Simulation summary

formula, symmetry, theory, result
TiV4Mn, #12, r2SCAN, worst-axis ρ0λ 14.3 ×10⁻¹⁶ Ω m²
Ca3Au2Sn4, #12, r2SCAN, worst-axis ρ0λ 34.5 ×10⁻¹⁶ Ω m²
Ba2YTe3, #12, r²SCAN+rVV10, worst-axis ρ0λ 37.7 ×10⁻¹⁶ Ω m²
SrY5Zn6, #65, r2SCAN, worst-axis ρ0λ 22.4 ×10⁻¹⁶ Ω m²
Zr2MoAl3, #166, r2SCAN, worst-axis ρ0λ 20.1 ×10⁻¹⁶ Ω m²; transport spin polarization Pt 1 %
Ba2YMgTe5, #36, r²SCAN+rVV10, worst-axis ρ0λ 76.6 ×10⁻¹⁶ Ω m²
Zr5TaRh6, C2/m, r2SCAN, worst-axis ρ0λ 41.5 ×10⁻¹⁶ Ω m²
Y5CTe5, #12, r²SCAN+rVV10, worst-axis ρ0λ 54.6 ×10⁻¹⁶ Ω m²
TaNiIrPt, #119, r2SCAN, worst-axis ρ0λ 14.0 ×10⁻¹⁶ Ω m²
VMo2Mn5B2, #127, r2SCAN, worst-axis ρ0λ 23.5 ×10⁻¹⁶ Ω m²; transport spin polarization Pt -3 %
Ba2Mg2GeSi, #99, r2SCAN, worst-axis ρ0λ 285 ×10⁻¹⁶ Ω m²
Ra4AcMn3O12, R-3m, r²SCAN+U, worst-axis ρ0λ 150 ×10⁻¹⁶ Ω m²; transport spin polarization Pt 97 %
Ca3Ir2C, #15, r2SCAN, worst-axis ρ0λ 60.1 ×10⁻¹⁶ Ω m²
Ni2PuO6, Pnnm, r²SCAN+U, worst-axis ρ0λ 174 ×10⁻¹⁶ Ω m²; transport spin polarization Pt 100 %
La2Ni3PtSn4, #115, r2SCAN, worst-axis ρ0λ 18.3 ×10⁻¹⁶ Ω m²
Ca2NiIr3As4, #115, r2SCAN, worst-axis ρ0λ 55.3 ×10⁻¹⁶ Ω m²